Task: estimate the DFT-r2SCAN result for orthorhombic CoPt4Cu2 [Cmmm].
Answer: log moment slope with log volume -0.11 and hydrostatic bulk modulus 219 GPa